r²SCAN linear response gives Ac3BiFe4O12 (#6) a magnon bandwidth by linear response of 108 meV, a Curie-Weiss temperature by linear response of -882 K and a magnon speed by linear response of 38.8 km/s.

G₀W₀@r²SCAN (with r²SCAN's spin-orbit coupling added) gives BaTa2O6 (P63/mcm) a calculated least direct gap by G0W0 with spin-orbit coupling of 6.61 eV and a calculated excess of the least direct gap over the band gap by G0W0 with spin-orbit coupling of 0.13 eV.

r2SCAN meta-GGA predicts that Li5CSe2 (#12) has a density of 2.61 g/cm³, an energy above competing phases of 9 meV/atom and a cohesive energy of 3.66 eV/atom.

r2SCAN meta-GGA predicts that FeOCl·H2O (#4) has a largest atomic moment of 3.50 μB, a magnetisation of 0.00 T and a lead of parallel spins over the best other order of -302 meV per magnetic atom.

DFT (PBE) predicts that rock-salt ZrB (#225) has a calculated band gap of 0.00 eV. In the lab, it shows a band gap of 0 eV (cubic, a metal, no gap).

r²SCAN+U gives BaNi3O6 (#63) a net moment of 0.00 μB/atom.

r²SCAN+rVV10 predicts that YInSe2 (#166) has a net moment of 0.00 μB/atom.

r2SCAN meta-GGA predicts that Pb2Ga2S5 (#119) has an energy of formation of -0.56 eV/atom.